Task: estimate the DFT-r2SCAN result for a near-interface O vacancy with incorporated NH in model 2 of the a-SiO2/a-InGaZnO4 stack (6.6 Å into the amorphous InGaZnO4 from interface 1) (remark: one site in one model; a nearby site is lower; a lower state of another sort isn't counted; a lower structure may be missing; the passivant doesn't stay bonded at the defect; not checked against measurements).
Answer: E_pass (N2 and H2 molecular references, < 0 if exothermic) at E_F = E_midgap of amorphous InGaZnO4 -1.03 eV and passivation energy by reaction with NH3 and release of H2, negative if exothermic, Fermi level at midgap of amorphous InGaZnO4 -0.04 eV